When the point defect V_Cl⁰ (next to 8 Cl, 2 Lu and 1 Y) in hexagonal YLuCl₆ [P6̄] (24-atom host supercell) is calculated with DFT-r2SCAN, the mean outward shift of the defect site's first shell of neighbours is -0.018 Å and the largest shift of a host atom is 0.356 Å.
When Pb6TeS2Se3 [Cm] is calculated with PET-OMAD-S (machine-learned potential), the bulk modulus is 38 GPa.
When the point defect V_Zr⁰ in cubic ZrCo₂ [Fd3̄m] (zirconium-rich, 24 atoms/cell) is calculated with DFT-PBEsol, the defect formation energy is 2.05 eV.
We ran DFT-PBE on a (111) film of Pt3Zn (about 9 Å thick, with Li for the outermost Zn) and found that its density of states within about 0.2 eV of the Fermi level is 0.963 states/eV per atom.
When monoclinic Ga₃Al₃Sb₅P [Cm] is calculated with PBE+D3(BJ) (remark: doubtful: it includes the strain energy of another functional's geometry), the energy of formation is -0.12 eV/atom.
We ran DFT (LDA) on trigonal CdZnSe₂ [P3m1] and found that its highest zone-centre vibration of the computed cell is 217.7 cm⁻¹.
When the (11-20) surface of 2H-CuAlO2 [P63/mmc] (5.7 Å film) is calculated with WC, the electron affinity is 3.36 eV.
We ran PW91 on the (11-20) surface of wurtzite CuCl [P63mc] (7.7 Å film) and found that its ionization energy is 5.25 eV.
When the point defect O_B in AlB2-type vanadium diboride (1 out of 16) is calculated with DFT-PBEsol, the density of states within about 0.4 eV of the Fermi level is 0.405 states/eV per atom.
We ran HSE06@PBE on ilmenite-type LN [R3̄] and found that its calculated smallest direct gap is 5.935 eV. As measured, LiNbO3 (R3c) has a smallest direct gap of 4.3 eV (single crystal, 298 K, direct transition).
When a two-dimensional crystal of Hf₃ZrS₂Se₄Te₂ is calculated with r²SCAN+rVV10, the calculated band gap is 0.42 eV.
We ran r²SCAN+D3(BJ)-ATM on the point defect V_Se⁰ (site 1 of 5) in monoclinic In₈Se₅S₃ [Pm] (32-atom host supercell) and found that its calculated widest gap near the Fermi level is 0.624 eV and its calculated gap between filled and empty levels is 0.624 eV.